formula & space group & functional & atomic volume [Å³ per atom] \\
\hline
Al2AsSb & No. 115 & PBEsol & 26 \\
Lu3LaB & No. 221 & LDA & 24 \\